{"compound": "H_i near the a-HfO2/1L-WS2 interface", "system": "charge-dependent bonding (+1: 1 Hf + 1 O, -1: 2 Hf), 4.3 Å within a-HfO2 from interface 1", "method": "HISS", "remark": "one site in one model; one charge is only metastable; the same calculation in HSE06 missed its lab check", "thermodynamic charge transition level ε(+1/0) relative to the valence band maximum of monolayer WS2 [eV]": 4.62}